When Ti2VZn [P42/mmc, #131] is calculated with r2SCAN, the incompressibility is 118 GPa.

When Zn2Nb2Se5 [P3m1, #156] is calculated with r²SCAN+rVV10, the formation energy is -0.72 eV/atom.

When RbCl4F5 [I4/m, #87] is calculated with r2SCAN, the formation energy is -0.96 eV/atom.

We ran r²SCAN+U on CrMo2O6 [Pnnm, #58] and found that its V/N is 10.9 A^3/atom.

When Lu2Cr7N9 [P-3m1, #164] is calculated with HSE06, the calculated smallest direct band-gap energy Eg,dir is 2.37 eV, the crystal density is 7.93 g/cc and the energy relative to competing phases is 73 meV/atom.

When Ti4CoIr [P42/mmc, #131] is calculated with r2SCAN, the max. atomic moment is 1.12 μ_B, the saturation magnetization is 0.01 T, the spin polarization ratio at the Fermi energy (absolute value) is 8 % and the energy of the lowest non-ferromagnetic order relative to the ferromagnetic state is 23 meV per magnetic atom.

We ran r2SCAN on Be12Sb4O21 [P1, #1] and found that its net magnetic moment μ is 0.00 μB/atom.

When V2Ni2In [P4/mbm, #127] (double counting: fixed, bands: pbesol, kelvin: 600) is calculated with PBEsol+DMFT at 600 K with a fixed double counting, paramagnetic, the DMFT bandgap Eg in the PM phase is 0.0 eV, the m*/m_DFT from DMFT is 1.74, the Sommerfeld constant per formula unit calculated within DMFT is 21.1 mJ/(mol K²), the maximum persistent local moment μ_loc (one Cartesian component, paramagnetic DMFT) is 0.72 μ_B and the max. local √⟨m_z²⟩ (DMFT) is 2.08 μ_B.